Simulation summary

- Bi4Mg5Sr [P-3m1]: r2SCAN mean electron mass 0.27 electron masses
- In3P2As [Imm2]: LDA (remark: doubtful: the gap is so narrow that the bands may be inverted) mean electron mass 0.02 electron masses
- BaAs2B2O7 [R32]: AM05 mean electron mass 0.90 electron masses
- HfCaGeO5 [C2/c]: AM05 mean electron mass 0.44 electron masses
- SrSb2SnO6 [R3]: PBEsol mean electron mass 0.90 electron masses
- GdSH [P63/mmc]: HSE06 mean electron mass 0.26 electron masses
- BaSrCa2O2Te2 [P3m1]: LDA mean electron mass 0.34 electron masses
- Li7O2Cl3 [I4/mmm]: PBEsol mean electron mass 0.55 electron masses
- Al4ZnP4S [R3m]: vdW-DF-C09 mean electron mass 0.35 electron masses
- CuAgCoBr4 [I-4]: r2SCAN (remark: doubtful: two programs disagree under PBEsol) mean electron mass 5.07 electron masses
- Ba2Se3S [P1]: mBEEF (remark: doubtful) mean electron mass 0.24 electron masses
- MgCaRb2Sb2 [P-4m2]: r2SCAN+D3(BJ) mean electron mass 0.19 electron masses
- In4Y3LaS12 [Pm]: PBEsol mean electron mass 0.64 electron masses
- AuSr2N [R-3m]: HLE16 mean electron mass 0.27 electron masses
- Ba2Sr2Bi2O [I4/mmm]: LDA mean electron mass 0.16 electron masses
- Ba4H4At3Br [I4mm]: optB86b-vdW mean electron mass 0.51 electron masses
- Rb3FrI4 [Cmmm]: TASK mean electron mass 0.38 electron masses
- Zn3PbTeSSe2 [Cm]: OFR2 mean electron mass 0.25 electron masses
- BaBiBO4 [C2/m]: LDA mean electron mass 0.79 electron masses
- Al7N2P5 [R3m]: HSE06 mean electron mass 0.27 electron masses
- ZrHf2Se5S [Cm]: mBEEF (remark: doubtful) mean electron mass 0.56 electron masses
- In2Ge2S7 [C2/m]: r2SCAN (remark: doubtful: it relaxed to a cell whose proportions differ from the given one's by over 8%) mean electron mass 0.11 electron masses
- RhNaRb2H6 [P-3m1]: rev-vdW-DF2 mean electron mass 0.94 electron masses
- MgIn2SeSTe2 [P1]: LDA mean electron mass 0.14 electron masses
- InNaRb2F6 [I4/m]: PBEsol mean electron mass 0.56 electron masses
- Zn5MgSe4Te2 [P31m]: PBEsol mean electron mass 0.12 electron masses
- Mg4HgO5 [I4/m]: HSE06 mean electron mass 0.32 electron masses
- Ti2BiLiO6 [Pmm2]: r2SCAN (remark: doubtful) mean electron mass 1.36 electron masses
- B2Al3P2As3 [R3m]: r2SCAN mean electron mass 0.27 electron masses
- Zn4Cs4AsP3 [Imm2]: r2SCAN (remark: doubtful) mean electron mass 0.37 electron masses
- Cs2GeCl5I [I4mm]: r2SCAN+D3(BJ) mean electron mass 0.50 electron masses
- GaTlLi2Te4 [I-4]: r2SCAN+D3(BJ) mean electron mass 0.46 electron masses